crystal	system	functional	remark	¹⁷O quadrupolar coupling constant C_Q [MHz]
InGaZnO4 quenched into the amorphous state at 270 K ps⁻¹	O atom (bonded to 1 In, 1 Ga and 2 Zn at 1.94 to 2.25 Å), defect-free, quenched sample 2	LAK on r2SCAN geometries	such values missed their lab check; a learned potential made the glass	2.86